Computed values

Task: estimate the r2SCAN+U result for O7Ta2U (Imma, #74).
Answer: bulk modulus K 155 GPa

Task: estimate the r2SCAN+rVV10 result for K2AuI (I41/amd).
Answer: bulk modulus K 14 GPa